First-principles data

At the r2SCAN+rVV10 level, Pnma IrSi(101) on Pnma SnS(100) (remark: this method failed a lab check: work of separation) shows an ideal work of separation of 0.79 J m-2.
According to r2SCAN+rVV10, I41/a BaAu2O4(112) on P42/mnm NiF2(110) has an ideal work of separation of 1.13 J m-2 and an interface dipole barrier of -1.11 eV.
At the r2SCAN+rVV10 level, I4/mcm TiSb2(101) on Im-3 CoSb3(110) (remark: this method failed a lab check: work of separation) shows an ideal work of separation of 1.25 J m-2.
At the r2SCAN+rVV10 level, Ca(001)/ζ-Fe2N-type Mo$_{2}$C(101) shows an ideal work of separation of 2.19 J m-2, a min(W$_{sep}$, 2γ_metal) of 1.10 J m-2 and a wetting angle θ of 0 degrees.
At the r2SCAN+rVV10 level, a tetragonal FeF$_{2}$(110)/trigonal SiO$_{2}$(01$\bar{1}$1) junction shows an ideal work of separation of 1.30 J m-2 and an interface dipole barrier of 0.19 eV.
At the r2SCAN+rVV10 level, a Ruddlesden-Popper Ba$_{2}$ZrS$_{4}$(001)/cubic Cu$_{3}$TaSe$_{4}$(100) junction shows an ideal work of separation of 0.54 J m-2 and an interface dipole barrier of -1.40 eV.
According to r2SCAN+rVV10, a rhombohedral CuRhO$_{2}$(10$\bar{1}$4)/cubic LaAlO$_{3}$(110) junction has an ideal work of separation of 2.02 J m-2 and an interface dipole barrier of 1.05 eV.
At the r2SCAN+rVV10 level, a B20 PdGa(111)/tetragonal Sn(101) junction shows an ideal work of separation of 2.01 J m-2, a shortest interatomic distance across the interface of 2.63 Å and a Φ(PdGa) − Φ(Sn) of 0.68 eV.
At the r2SCAN+rVV10 level, a tetragonal InGaP$_{2}$(001) [zincblende (100)]/cubic GaAs(100) junction, lattice match 2 shows a work of separation W$_{sep}$ of 2.50 J m-2.
According to r2SCAN+rVV10, Pm-3m ErMg(100) on I41md NbAs(001) (remark: the work of separation and contact potential missed their lab checks) has an ideal work of separation of 2.51 J m-2 and a Φ(ErMg) − Φ(NbAs) of -1.37 eV.
At the r2SCAN+rVV10 level, TiN(001)/rock salt-type TiC(110) shows an ideal work of separation of 2.47 J m-2, a min(W$_{sep}$, 2γ_metal) of 2.47 J m-2 and a wetting angle θ of 67 degrees.
According to r2SCAN+rVV10, P213 CoSi(100) on I41md NbAs(001) (remark: the work of separation and contact potential missed their lab checks) has an ideal work of separation of 2.18 J m-2 and a Φ(CoSi) − Φ(NbAs) of 0.14 eV.
At the r2SCAN+rVV10 level, a cubic Cu$_{3}$VS$_{4}$(100)/orthorhombic Rb$_{2}$PtS$_{2}$(001) junction shows an ideal work of separation of 0.90 J m-2 and an interface dipole barrier of 3.37 eV.
At the r2SCAN+rVV10 level, an α-CdP$_{2}$(010)/sillenite Bi$_{12}$SiO$_{20}$(100) junction shows an ideal work of separation of 0.74 J m-2.
According to r2SCAN+rVV10, a tetragonal NbP(001)/cubic YN(100) junction (remark: this method failed a lab check: work of separation) has an ideal work of separation of 2.49 J m-2.
According to r2SCAN+rVV10, I41/amd Mg2NF(001) on P-4m2 AlInAs2(001) [zincblende (100)] has an ideal work of separation of 1.53 J m-2, a shortest interatomic distance across the interface of 1.89 Å and an interface dipole barrier of -1.93 eV.
According to r2SCAN+rVV10, an orthorhombic BaBr$_{2}$(001)/trigonal GeO$_{2}$(10$\bar{1}$0) junction has an ideal work of separation of 0.32 J m-2, a shortest interatomic distance across the interface of 2.31 Å and an interface dipole barrier of -0.83 eV.
At the r2SCAN+rVV10 level, a tetragonal NbAs(001)/tetragonal Pd$_{4}$S(001) junction (remark: the work of separation and contact potential missed their lab checks) shows an ideal work of separation of 2.39 J m-2 and a Φ(NbAs) − Φ(Pd$_{4}$S) of -0.31 eV.
According to r2SCAN+rVV10, an orthorhombic ZrPtGe(100)/cubic RbI(110) junction (remark: this method failed a lab check: work of separation) has an ideal work of separation of 0.45 J m-2.
According to r2SCAN+rVV10, a bcc Ra(100)/SiO$_{2}$(100) [I$\bar{4}$2d] junction (remark: this method failed a lab check: work of separation) has an ideal work of separation of 1.59 J m-2.
According to r2SCAN+rVV10, TiN(001)/MoN-ended δ-MoN-type MoN(11$\bar{2}$0) (remark: the work of adhesion missed its lab check) has an ideal work of separation of 3.21 J m-2, a min(W$_{sep}$, 2γ_metal) of 2.88 J m-2 and a wetting angle θ of 0 degrees.
According to r2SCAN+rVV10, P3121 Te(10-10) on I-42d SiO2(100) has an ideal work of separation of 0.15 J m-2, a shortest interatomic distance across the interface of 3.18 Å and an interface dipole barrier of 0.02 eV.
According to r2SCAN+rVV10, a tetragonal Pb$_{2}$ZrTiO$_{6}$(100) [perovskite (110)]/orthorhombic Sr$_{2}$Nb$_{2}$O$_{7}$(010) junction has an ideal work of separation of 0.55 J m-2 and an interface dipole barrier of -0.57 eV.
According to r2SCAN+rVV10, P63mc BeO(11-20) on I23 Bi12GeO20(100) has an ideal work of separation of 1.02 J m-2 and an interface dipole barrier of 1.87 eV.
According to r2SCAN+rVV10, a cubic Y$_{3}$Al$_{5}$O$_{12}$(110)/cubic KZnF$_{3}$(110) junction has an ideal work of separation of 1.54 J m-2 and an interface dipole barrier of -0.56 eV.
According to r2SCAN+rVV10, a cubic LaN(100)/tetragonal AlInAs$_{2}$(001) [zincblende (100)] junction has an ideal work of separation of 1.44 J m-2 and a shortest interatomic distance across the interface of 1.85 Å.
At the r2SCAN+rVV10 level, P-43m Cu3VSe4(100) on P4/nmm NdSF(001) shows an ideal work of separation of 0.69 J m-2 and an interface dipole barrier of 0.17 eV.
At the r2SCAN+rVV10 level, a cubic NdSe(100)/hexagonal LiPd(10$\bar{1}$0) junction shows an ideal work of separation of 1.74 J m-2 and a Φ(NdSe) − Φ(LiPd) of -0.44 eV.
According to r2SCAN+rVV10, a tetragonal CdZnTe$_{2}$(112) [zincblende (110)]/SiO$_{2}$(100) [I$\bar{4}$2d] junction has an ideal work of separation of 0.13 J m-2, a shortest interatomic distance across the interface of 3.33 Å and an interface dipole barrier of 0.00 eV.
At the r2SCAN+rVV10 level, P-43m Cu3TaS4(110) on R-3c Ga2O3(01-12) shows an ideal work of separation of 0.63 J m-2 and an interface dipole barrier of 2.26 eV.
According to r2SCAN+rVV10, a trigonal SiO$_{2}$(01$\bar{1}$1)/tetragonal AlInP$_{2}$(100) [zincblende (110)] junction has an ideal work of separation of 0.97 J m-2 and an interface dipole barrier of 0.24 eV.
At the r2SCAN+rVV10 level, I4/mmm TiAl3(112) on Cc Ga2S3(010) (remark: this method failed a lab check: work of separation) shows an ideal work of separation of 0.63 J m-2.